{"compound": "Si–H bond cleavage in SiH(OH)2-H by HF in aqueous solution", "system": "extra explicit waters: 3, etchant: 1 M, mechanism: associative", "method": "PBE0-D3(BJ)/SMD//B3LYP-D4", "remark": "this method missed its lab check", "G_rel of the reactant complex (RC) at 25 °C, with the infinitely separated reactants set to zero [kJ mol⁻¹]": 14.5, "ΔG(separated reactants → TS1) for Si-F formation with 2 H transfers at 25 °C [kJ mol⁻¹]": 49.4, "G(adduct intermediate) − G(separated reactants) at 25 °C [kJ mol⁻¹]": 42.2, "Gibbs energy change from the separated reactants to transition state 2 (Si–H bond scission accompanied by hydrogen transfer) at 25 °C [kJ mol⁻¹]": 59.8, "ΔG(separated reactants → product complex) at 25 °C [kJ mol⁻¹]": -86.0}